Computed values

Within PBEsol, an isolated sheet of boron monophosphide in P63/mmc, No. 194 (number of layers: 5) is found to have a WF of 5.20 eV.